Calculated properties

pristine Si(100) with tilted dimers in a p(2×2) arrangement, PH3 adsorbed, 1.18 nm² supercell; transition-state theory on optB88-vdW//r²SCAN+rVV10 (remark: not checked against measurements); Arrhenius parameter E_a of molecular desorption at 250 °C 1.02 eV; log10(k_des/s⁻¹) for molecular desorption at 150 °C 3.4; log10(k_des/s⁻¹) for molecular desorption at 250 °C 5.8; log10(k_des/s⁻¹) for molecular desorption at 350 °C 7.3; log10(k_des/s⁻¹) for molecular desorption at 450 °C 8.4
aluminum nitride (space group P6_3mc), interstitially incorporated helium at the prismatic fault with (11-20) habit plane, 1/2[1-101] translation, in the 0 charge state; HSE06 on r²SCAN geometries (remark: not checked against measurements); segregation energy at the lowest-energy site in the fault (negative = bound) -1.067 eV
polar orthorhombic (Pca21) Hf0.5Zr0.5O2 with Y on 6.25% of the cation sites and Ta on 6.25% of the cation sites, (001) film at -2% biaxial strain, one quasi-random Hf14Zr14Y2Ta2O64 cell; r²SCAN+rVV10 (remark: not checked against measurements); unit-cell edge length a 5.150 angstrom; b 4.949 angstrom; c-axis lattice constant 5.143 angstrom
magnesium oxide (space group Fm-3m), Cr at the Mg position, q = +1, S = 3/2, without phonon–carrier scattering, n_def = 1×10²⁰ cm⁻³; PBEsol (partly with r²SCAN force constants) + T-matrix and Boltzmann transport (remark: the same calculation in r2SCAN missed its lab check on dopants that give free carriers; the defect's scattering is probably a little low; leaves out scattering by the defect's spin or reorientation); κ_L (300 K, boundary MFP 20 nm) 18.5 W/m-K; κ_L (300 K, boundary MFP 100 nm) 29.9 W/m-K; κ_L (300 K, boundary MFP 1000 nm) 40.2 W/m-K